Simulation summary

ZnCoAuHf in #216
functional: HSE06
remark: not the ground state
bulk modulus: 141 GPa

PbMn2 in #194
functional: PBEsol
bulk modulus: 90 GPa

ScAsSe3 in P21/m
functional: PBEsol
bulk modulus: 38 GPa

NbTa2 in #129
functional: HSE06
bulk modulus: 198 GPa

TiHfN2Br2 in #10
functional: HSE06+D3(BJ)
bulk modulus: 66 GPa

Bi3SbTe4I4 in #156
functional: LDA
bulk modulus: 26 GPa

BaSrCa2O4 in Cmmm
functional: rigid-ion Morse (force field)
bulk modulus: 82 GPa

NbTiMo2 in F-43m
functional: PBEsol
bulk modulus: 210 GPa

Mg2SiTe3Se in #8
functional: PBEsol
bulk modulus: 24 GPa

SiSnGe2O8 in Imm2
functional: PBEsol
bulk modulus: 229 GPa

Ruddlesden–Popper Cd2Cs3Cl7
functional: PBEsol
bulk modulus: 25 GPa

Mg2AuCu in P4/mmm
functional: PET-OMAD-S (machine-learned potential)
bulk modulus: 79 GPa

LaMgNO in #26
functional: PBEsol
bulk modulus: 85 GPa

Ga7P4Sb3 in #160
functional: PBEsol
bulk modulus: 66 GPa

SnHfGe2O8 in #65
functional: PET-MAD-S 1.6 (machine-learned potential)
bulk modulus: 228 GPa

AlTi4Ge in #97
functional: PET-OMAD-S (machine-learned potential)
bulk modulus: 112 GPa

Al3InCd2O8 in #166
functional: PBEsol
bulk modulus: 168 GPa

Lu2YAlO6 in R-3
functional: PBEsol
bulk modulus: 144 GPa

half-Heusler FeTaSb
functional: PBEsol
bulk modulus: 193 GPa

CaAu2In in P4/mmm
functional: PET-OMAD-S (machine-learned potential)
bulk modulus: 70 GPa

VWCr2 in Fm-3m
functional: PBEsol
bulk modulus: 273 GPa

AlGa3NP3 in #25
functional: HSE06
bulk modulus: 104 GPa

Lu6As2PSb3 in C2/m
functional: r2SCAN
bulk modulus: 77 GPa

SrCaPbSnO6 in Pc
functional: MACE-MPA-0 (machine-learned potential)
bulk modulus: 126 GPa